| formula | case | method | remark | initial-state energy relative to the isolated neutral site and gas-phase H$_2$O [eV] |
|---|---|---|---|---|
| oxygen vacancy near the interface between a HfO$_2$/SiO$_2$ stack and Si$_{0.75}$Ge$_{0.25}$(001) strained to the silicon lattice | 0.3 Å into the Si0.75Ge0.25 from interface 1, the upper (001) face of Si0.75Ge0.25 against SiO2, total charge 0, reaction: Si-Si + H2O → Si-OH + H-Si | DFT-HSE06 | one path at one site in one model; the molecule starts bonded to another atom; not checked against measurements | -1.45 |